DFT results

When N on O's site in amorphous InGaZnO4 of low density (5.53 g/cm³) (charge -1, as a nitride ion, with N bonded to Ga at 1.87 Å, Ga at 1.95 Å, Zn at 2.00 Å, In at 2.11 Å) is calculated with r2SCAN (remark: a learned potential made the glass), the highest harmonic vibrational frequency of the defect atoms (host fixed) is 775 cm-1 and the net Bader charge of that nitrogen atom is -1.59 e.